DFT results

formula	space group	system	method	remark	result
YGe (001)	I41/amd	film 16.0 angstroms in thickness	r2SCAN+rVV10	-	DOS near E_F (about ±0.2 eV) 0.662 states/eV per atom
Mn2Fe3Co2	-	(110) film, about 11 Å thick (on the ordered crystal's own axes), with Ni for the outermost Co	PBEsol	-	DOS near E_F (about ±0.2 eV) 1.365 states/eV per atom; DOS spin polarization near E_F -1.91 %; largest on-site spin moment 2.554 Bohr magnetons
HfZr2NbN4	R-3m	(11-20) surface, 8.0 Å film	r2SCAN+SOC	-	DOS near E_F (about ±0.2 eV) 0.557 states/eV per atom
PtTe (10-10)	P63/mmc	film 3.7 angstroms in thickness	r2SCAN	-	DOS near E_F (about ±0.2 eV) 0.331 states/eV per atom
YLa4Mg3 (110)	P4/mmm	film 10.9 angstroms in thickness	r2SCAN	-	DOS near E_F (about ±0.2 eV) 1.213 states/eV per atom
IrRu (11-20)	P-6m2	film 4.1 angstroms in thickness	HSE06	-	DOS near E_F (about ±0.2 eV) 1.031 states/eV per atom
Au3Pt (110)	Pmmm	film 11.6 angstroms in thickness	r2SCAN	-	DOS near E_F (about ±0.2 eV) 0.351 states/eV per atom
Hf3Co2NiSi3	P3m1	-	r2SCAN+rVV10	-	DOS near E_F (about ±0.2 eV) 0.253 states/eV per atom
Ni2CoV2Si4	I4mm	-	HSE06	-	DOS near E_F (about ±0.2 eV) 0.339 states/eV per atom
MnPdLaGe2 (100)	I-4m2	film 6.4 angstroms in thickness	r2SCAN	-	DOS near E_F (about ±0.2 eV) 0.468 states/eV per atom; DOS spin polarization near E_F 26.22 %; largest on-site spin moment 3.895 Bohr magnetons
Zn4VTi (110)	P4/mmm	film 7.7 angstroms in thickness	r2SCAN	doubtful	DOS near E_F (about ±0.2 eV) 0.462 states/eV per atom; DOS spin polarization near E_F 1.46 %; largest on-site spin moment 2.286 Bohr magnetons
BaLaTe2	R-3m	(11-20) surface, 7.0 Å film	PBEsol	-	DOS near E_F (about ±0.2 eV) 0.552 states/eV per atom
selenium	-	(001) surface slab, ca. 11 Å thick	HSE06+D3(BJ)	-	DOS near E_F (about ±0.2 eV) 0.228 states/eV per atom
Sn2Zn2Ca	I4/mmm	-	r2SCAN	-	DOS near E_F (about ±0.2 eV) 0.198 states/eV per atom
Cu2Ti3O (001)	P4132	film 6.6 angstroms in thickness	r2SCAN	-	DOS near E_F (about ±0.2 eV) 0.955 states/eV per atom
In2Mg2Ca2Ba (11-20)	R-3m	film 12.7 angstroms in thickness	PBEsol	-	DOS near E_F (about ±0.2 eV) 0.869 states/eV per atom